Computed values

When VLi<sub>2</sub>Br<sub>2</sub>Cl<sub>2</sub> (Cmmm) is calculated with r²SCAN+U, the nearest neighbours (V–Cl) is 2.51 Å, the nearest neighbours (Li–Cl) is 2.63 Å and the nearest neighbours (V–Br) is 2.63 Å. We ran DFT-r2SCAN on Al<sub>14</sub>Cr (P4<sub>2</sub>/mnm) and found that its nearest neighbours (Al–Al) is 2.56 Å and its nearest neighbours (Cr–Al) is 2.62 Å. We ran DFT-r2SCAN on Ac2CuOsO8 (P-1) and found that its nearest neighbours (Os–O) is 1.82 Å, its nearest neighbours (Cu–O) is 1.87 Å and its nearest neighbours (Ac–O) is 2.47 Å. When CuO (C2/m) is calculated with DFT-r2SCAN, the nearest neighbours (Cu–O) is 1.91 Å. We ran DFT-r2SCAN on PdAg<sub>2</sub>Rb<sub>3</sub>F<sub>9</sub> (P-3m1) and found that its nearest neighbours (Pd–F) is 2.03 Å, its nearest neighbours (Ag–F) is 2.22 Å and its nearest neighbours (Rb–F) is 2.95 Å. We ran DFT-r2SCAN on Pt<sub>6</sub>Ni<sub>5</sub>Fe (Cmmm) and found that its nearest neighbours (Ni–Pt) is 2.61 Å and its nearest neighbours (Fe–Pt) is 2.62 Å. When CsP<sub>2</sub>IO<sub>8</sub> (C2/m) is calculated with DFT-r2SCAN, the nearest neighbours (P–O) is 1.48 Å, the nearest neighbours (I–O) is 2.06 Å and the nearest neighbours (Cs–O) is 3.15 Å. When PaRbOS<sub>2</sub> (P2<sub>1</sub>/m) is calculated with r²SCAN+rVV10, the nearest neighbours (Pa–O) is 1.86 Å, the nearest neighbours (Pa–S) is 2.69 Å and the nearest neighbours (Rb–O) is 2.80 Å. We ran DFT-r2SCAN on KVO2(SeO4)·3H2O (P21) and found that its nearest neighbours (H–O) is 0.97 Å, its nearest neighbours (V–O) is 1.61 Å, its nearest neighbours (Se–O) is 1.62 Å and its nearest neighbours (K–O) is 2.74 Å. We ran r²SCAN+rVV10 on NpK<sub>3</sub>Br<sub>6</sub> (P2<sub>1</sub>/c) and found that its nearest neighbours (Np–Br) is 2.89 Å and its nearest neighbours (K–Br) is 3.18 Å. When AlLa<sub>3</sub>C<sub>3</sub> (Pmma) is calculated with r²SCAN+rVV10, the nearest neighbours (C–C) is 1.31 Å, the nearest neighbours (Al–C) is 2.02 Å and the nearest neighbours (La–C) is 2.53 Å. When C<sub>8</sub>H<sub>7</sub>NO<sub>4</sub>S (P-1) is calculated with r²SCAN+rVV10, the nearest neighbours (H–O) is 1.01 Å, the nearest neighbours (C–H) is 1.08 Å, the nearest neighbours (C–O) is 1.23 Å, the nearest neighbours (O–N) is 1.23 Å, the nearest neighbours (C–C) is 1.37 Å and the nearest neighbours (C–S) is 1.74 Å. We ran r²SCAN+U on NpPb<sub>2</sub>O<sub>5</sub> (Immm) and found that its nearest neighbours (Np–O) is 2.05 Å and its nearest neighbours (Pb–O) is 2.39 Å. We ran DFT-r2SCAN on Al<sub>3</sub>Ta<sub>5</sub>C (P6<sub>3</sub>/mcm) and found that its nearest neighbours (Ta–C) is 2.24 Å, its nearest neighbours (Ta–Ta) is 2.66 Å and its nearest neighbours (Ta–Al) is 2.70 Å. We ran DFT-r2SCAN on Zr<sub>4</sub>ScAs<sub>5</sub> (Immm) and found that its nearest neighbours (Zr–As) is 2.71 Å and its nearest neighbours (Sc–As) is 2.72 Å. We ran DFT-r2SCAN on MoSrO<sub>4</sub> (Cmcm) and found that its nearest neighbours (Mo–O) is 1.77 Å and its nearest neighbours (Sr–O) is 2.50 Å. When LiCe2HfS5 (Cmc21) is calculated with DFT-r2SCAN, the nearest neighbours (Li–S) is 2.28 Å, the nearest neighbours (Hf–S) is 2.43 Å and the nearest neighbours (Ce–S) is 2.87 Å. When CrLaSb<sub>3</sub> (Pbcm) is calculated with r²SCAN+rVV10, the nearest neighbours (Cr–Sb) is 2.73 Å, the nearest neighbours (Sb–Sb) is 3.09 Å and the nearest neighbours (La–Sb) is 3.32 Å. When NpS<sub>2</sub>Br<sub>2</sub> (C2/m) is calculated with r²SCAN+rVV10, the nearest neighbours (S–S) is 2.05 Å, the nearest neighbours (Np–S) is 2.76 Å and the nearest neighbours (Np–Br) is 2.86 Å. When CuCo<sub>3</sub>Y<sub>2</sub>Ge<sub>4</sub> (P-4m2) is calculated with DFT-r2SCAN, the nearest neighbours (Co–Ge) is 2.30 Å, the nearest neighbours (Cu–Ge) is 2.45 Å and the nearest neighbours (Y–Ge) is 3.07 Å. When Cu<sub>2</sub>PtMg<sub>8</sub> (C2/m) is calculated with DFT-r2SCAN, the nearest neighbours (Mg–Cu) is 2.66 Å and the nearest neighbours (Mg–Pt) is 2.69 Å. We ran DFT-r2SCAN on Ag<sub>9</sub>Pd<sub>4</sub>La<sub>11</sub> (Cmmm) and found that its nearest neighbours (La–Pd) is 3.00 Å, its nearest neighbours (Pd–Ag) is 3.05 Å and its nearest neighbours (La–Ag) is 3.23 Å. We ran DFT-r2SCAN on Na2PuSbS4 (P2/m) and found that its nearest neighbours (Sb–S) is 2.77 Å, its nearest neighbours (Pu–S) is 2.80 Å and its nearest neighbours (Na–S) is 2.92 Å. When Cu<sub>2</sub>Ni<sub>4</sub>Sr<sub>3</sub>P<sub>6</sub> (Immm) is calculated with DFT-r2SCAN, the nearest neighbours (Ni–P) is 2.25 Å, the nearest neighbours (Cu–P) is 2.31 Å and the nearest neighbours (Sr–P) is 3.13 Å. When Au<sub>3</sub>FeSc<sub>4</sub> (P4/mmm) is calculated with DFT-r2SCAN, the nearest neighbours (Sc–Fe) is 2.81 Å and the nearest neighbours (Sc–Au) is 2.91 Å. When Fe<sub>2</sub>Sr<sub>2</sub>Si<sub>2</sub>C (C2/m) is calculated with DFT-r2SCAN, the nearest neighbours (Fe–C) is 1.78 Å, the nearest neighbours (Fe–Si) is 2.29 Å and the nearest neighbours (Sr–C) is 2.80 Å. When RuSrPF (P4/nmm) is calculated with DFT-r2SCAN, the nearest neighbours (Ru–P) is 2.33 Å and the nearest neighbours (Sr–F) is 2.46 Å. We ran r²SCAN+rVV10 on ordered AuIn<sub>0.5</sub>Ga<sub>0.5</sub>Se<sub>2</sub> (I-4) and found that its nearest neighbours (Ga–Se) is 2.43 Å, its nearest neighbours (Au–Se) is 2.59 Å and its nearest neighbours (In–Se) is 2.61 Å. We ran r²SCAN+rVV10 on NaAu(CN<sub>3</sub>S<sub>2</sub>)<sub>2</sub>·3H<sub>2</sub>O (P-1) and found that its nearest neighbours (O–H) is 0.97 Å, its nearest neighbours (N–N) is 1.28 Å, its nearest neighbours (C–N) is 1.34 Å, its nearest neighbours (N–S) is 1.69 Å, its nearest neighbours (C–S) is 1.70 Å and its nearest neighbours (Au–S) is 2.30 Å. We ran DFT-r2SCAN on Zn<sub>2</sub>Cu<sub>9</sub>Ba<sub>3</sub> (Immm) and found that its nearest neighbours (Cu–Zn) is 2.48 Å, its nearest neighbours (Cu–Cu) is 2.50 Å and its nearest neighbours (Ba–Cu) is 2.99 Å. When MoScSr<sub>2</sub>O<sub>6</sub> (P-1) is calculated with r²SCAN+U, the nearest neighbours (Mo–O) is 1.91 Å, the nearest neighbours (Sc–O) is 2.08 Å and the nearest neighbours (Sr–O) is 2.56 Å. We ran r²SCAN+rVV10 on AgCs<sub>4</sub>Br<sub>2</sub>Cl (P2/m) and found that its nearest neighbours (Cs–Cl) is 3.53 Å, its nearest neighbours (Cs–Br) is 3.56 Å and its nearest neighbours (Cs–Ag) is 3.63 Å.